First-principles data

| compound | space group | theory | remark | alloy formation enthalpy from the Cm parent compounds Pb2Ge2Se3Te3 and Pb2Ge2S3Te3 [meV per atom] |
|---|---|---|---|---|
| monoclinic ordered PbGeSeS0.5Te1.5 | Cm | DFT-PBEsol | doubtful: it includes the strain energy of another functional's geometry | -4.697 |